When the reaction Ta(SiH3)Cl4(g) + e⁻ → Ta(SiH3)Cl3⁻(g) + Cl(g) is calculated with B2GP-PLYP-D3(BJ)//ωB97X-D3(BJ) (remark: not checked against measurements), the thermochemical threshold energy at 0 K is 2.04 eV. We ran CCSD(T)//ωB97X-D3(BJ) on the gas-phase dissociative ionization e⁻ + butyrolactone → C4H5O2 (SMILES O=C1[CH]CCO1) + H⁺ + 2 e⁻ (parent molecule: γ-butyrolactone) and found that its thermochemical threshold energy at 0 K is 17.65 eV. When the gas-phase dissociative ionization e⁻ + MoO2 → MoO⁺ + O + 2 e⁻ is calculated with CCSD(T)//ωB97X-D3(BJ) (remark: not checked against measurements; some of this molecule's thresholds have a large triples correction; a ground state's spin is unsure), the thermochemical threshold energy at 0 K is 13.89 eV. We ran PBE0-D3(BJ)//ωB97X-D3(BJ) on the reaction RhI2(g) + e⁻ → RhI⁻(g) + I(g) (remark: not checked against measurements; a ground state's spin is unsure) and found that its thermochemical threshold energy at 0 K is 0.54 eV. When the reaction MoH2Cl3(g) + e⁻ → MoH2Cl2⁻(g) + Cl(g) is calculated with CCSD(T)//ωB97X-D3(BJ) (remark: not checked against measurements), the thermochemical threshold energy at 0 K is 0.84 eV. We ran ωB97M-V//ωB97X-D3(BJ) on the gas-phase dissociative electron attachment e⁻ + TaCl2I → TaCl2⁻ + I (remark: not checked against measurements; a ground state's spin is unsure) and found that its thermochemical threshold energy at 0 K is 1.58 eV. When the gas-phase dissociative electron attachment e⁻ + FeCpCl → FeCl⁻ + Cp is calculated with ωB97M-V//ωB97X-D3(BJ) (remark: not checked against measurements), the thermochemical threshold energy at 0 K is 2.16 eV. We ran ωB97M-V//ωB97X-D3(BJ) on the process PS(g) + e⁻ → P⁺(g) + S(g) + 2e⁻ (remark: not checked against measurements) and found that its thermochemical threshold energy at 0 K is 14.86 eV. When the gas-phase dissociative ionization e⁻ + MoO2Cl(NEt2) → MoO2(NEt2) + Cl⁺ + 2 e⁻ is calculated with B2GP-PLYP-D3(BJ)//ωB97X-D3(BJ) (remark: not checked against measurements), the thermochemical threshold energy at 0 K is 17.42 eV. We ran PBE0-D3(BJ)//ωB97X-D3(BJ) on the gas-phase dissociative electron attachment e⁻ + BMe2(NEtMe) → BMe2 + NEtMe⁻ (remark: not checked against measurements) and found that its thermochemical threshold energy at 0 K is 4.56 eV. When the reaction VOBr3(g) + e⁻ → VOBr2⁻(g) + Br(g) is calculated with B2GP-PLYP-D3(BJ)//ωB97X-D3(BJ) (remark: not checked against measurements), the thermochemical threshold energy at 0 K is 0.70 eV. We ran r2SCAN-D4//ωB97X-D3(BJ) on dissociative electron capture by gaseous InClI to give InCl + I⁻ (remark: not checked against measurements) and found that its thermochemical threshold energy at 0 K is -1.97 eV.